First-principles data

1. Ga2Al4As5P (No. 156): DFT-PBEsol single-crystal elastic constant C33 153.8 GPa, single-crystal elastic constant C44 32.68 GPa, Poisson's ratio (Voigt–Reuss–Hill average) 0.268, empirically predicted hardness H_V 6.112 GPa, polycrystalline longitudinal sound velocity 5.626 km/s, polycrystalline shear wave velocity 3.169 km/s
2. W8SiC3 (No. 166): DFT (r2SCAN) (remark: doubtful: two programs disagree under PBEsol) refractive index at a wavelength of 589 nm 3.041, extinction coefficient at 589 nm 3.132, extinction coefficient at 193 nm 2.702
3. Cd4MgHgBe2Te8 (Imm2), +2.4% shear strain between [001] and [010]: DFT-PBEsol computed E_g^dir 0.851 eV
4. Mg2TeO5 (No. 15): hybrid DFT (HSE06) computed band gap 4.4 eV
5. MoAs2 (Cmc21), +1% biaxial strain in the (001) plane: r2SCAN-L N(E) within ~0.2 eV of E_F 0.207 states/eV per atom, E_strain 2.965 meV per atom, average in-plane stress (tensile positive) 2.708 GPa
6. SnPb4Se5 (No. 166), +1.2% uniaxial strain along [1-100]: GFN1-xTB (tight binding) E_strain 0.686 meV per atom, uniaxial stress σ (positive in tension) 0.728 GPa
7. LaYO3 (No. 74), +1% biaxial strain in the (100) plane: hybrid DFT (HSE06) lattice parameter along the a axis 5.948 angstrom, length of lattice vector b 8.762 angstrom, lattice constant c 5.966 angstrom, density 5.892 g/cm³, mean nearest-neighbor separation 2.269 angstrom, shortest La nearest-neighbour distance 2.334 angstrom
8. ordered Hf0.5Ti0.5Fe2 (No. 164): DFT-PBEsol N(E) within ~0.4 eV of E_F 1.105 states/eV per atom, electron spin polarization in an energy window around E_F -8.94 %, Hill shear modulus 82.33 GPa, Young's modulus (Voigt–Reuss–Hill average) 209.4 GPa, single-crystal elastic constant C11 248.0 GPa, single-crystal elastic constant C12 82.86 GPa
9. BaTiO3 (No. 87): DFT-PBEsol reciprocal of the direction-averaged inverse hole effective mass 2.159 mₑ
10. CuMn2IO6 (R3): CHGNet 0.3.0 (machine-learned potential) incompressibility 64 GPa
11. Co3Pd2Ni3 (No. 156): TM (remark: doubtful: it includes the strain energy of another functional's geometry) heat of formation 0.1 eV atom⁻¹
12. Heusler Co2FeSi, +5.4% shear strain between [001] and [110]: hybrid DFT (HSE06) net spin moment 1.5 Bohr magnetons per atom [measured: unstrained Co2FeSi (L2_1 Heusler, Fm-3m): saturation moment per atom 1.5 μB]